According to r2SCAN meta-GGA, a neutral sulfur self-interstitial in mercury thioindate [No. 141] (cell size N_atoms = 28) has a maximum host-atom displacement of 1.192 Å. At the r2SCAN meta-GGA level, a neutral zirconium monovacancy (16-fold site) in Zr4SiC2 [No. 11] (cell size N_atoms = 28) shows a maximum host-atom displacement of 0.203 Å. According to r2SCAN meta-GGA, a neutral selenium self-interstitial in Be2CdZn2Se5 [No. 160] (cell size N_atoms = 40) has a maximum host-atom displacement of 1.015 Å. At the r2SCAN meta-GGA level, neutral interstitial carbon in CrRh2Co [No. 139] (cell size N_atoms = 32) shows a maximum host-atom displacement of 0.171 Å. At the r2SCAN meta-GGA level, a neutral gallium self-interstitial in La5Pd2Ga [No. 69] (cell size N_atoms = 32) shows a maximum host-atom displacement of 1.964 Å. At the r2SCAN+D3(BJ) level, a neutral zirconium self-interstitial in Hf2Zr2S3Se5 [No. 1] (cell size N_atoms = 48) shows a maximum host-atom displacement of 0.189 Å. At the r2SCAN meta-GGA level, neutral interstitial oxygen in Ca2Ir4NiP3 [No. 115] (cell size N_atoms = 30) shows a maximum host-atom displacement of 0.117 Å. According to r2SCAN+rVV10, a neutral germanium self-interstitial in Sc2Ge2Te5 [No. 160] (cell size N_atoms = 36) has a maximum host-atom displacement of 0.199 Å.